ordered Ba0.5Sr0.5GeN2 (space group I-4, No. 82) / LMBJ / CBM effective mass: 0.39 mₑ
Br2 Cl4 Fr2 Po1 (space group I4/mmm, No. 139) / PBEsol / CBM effective mass: 0.55 mₑ
Co1 Na1 Ni2 O6 (space group C2/m, No. 12) / LDA+U / CBM effective mass: 3.16 mₑ
Cd1 Cl6 V2 (space group C2/m, No. 12), two-dimensional (2D) nanosheet, 1 layer / HSE06 (remark: not the ground state) / CBM effective mass: 0.70 mₑ
Nb2 O8 Pb3 (space group R-3m, No. 166) / mBJ / CBM effective mass: 1.79 mₑ
Ba2SH2 (space group P-3m1) / WC / CBM effective mass: 0.69 mₑ
Cu1 F2 S1 Sb1 (space group Cmcm, No. 63) / r2SCAN / CBM effective mass: 0.54 mₑ
GeO (space group Imm2), sheet, 4 layers / HSE06 / CBM effective mass: 0.62 mₑ
Cd1 Cl6 Rb2 Sn1 (space group R-3, No. 148) / TASK / CBM effective mass: 0.39 mₑ
ordered Si1.5Ge0.5C (space group Cmc21, No. 36) / HSE06 / CBM effective mass: 0.29 mₑ
Ba1 Pd1 Te1 (space group I41md, No. 109) / HSE06 / CBM effective mass: 0.19 mₑ
Sn1 Te4 Zr1 (space group Cmc21, No. 36) / r2SCAN+D3(BJ) / CBM effective mass: 0.37 mₑ